Calculated properties

According to HSE06 ΔSCF on r2SCAN geometries, a Zn atom (with a share of the trapped electrons; neighbours O at 1.94, 2.02 and 2.11 Å; nearest metal Ga at 2.58 Å; 1.56 Å from the defect) at an O vacancy holding one H (charge -1; as H on metal; the missing O was bonded to 1 In and 2 Ga; nearest metals Ga at 1.5 Å, Zn at 1.6 Å, Zn at 2.3 Å, Ga at 2.5 Å and Ga at 3.0 Å) in InGaZnO4 with an amorphous structure (remark: not checked against measurements; a learned potential made the glass; metals trap two of the electrons, and in HSE06 such forms are almost never as stable as charge +1; without the cell's charged background, about 0.2 eV higher per unit of positive charge) has a Zn 2p chemical shift in binding energy, referenced to the average of all Zn sites in the defect-free film of -0.24 eV.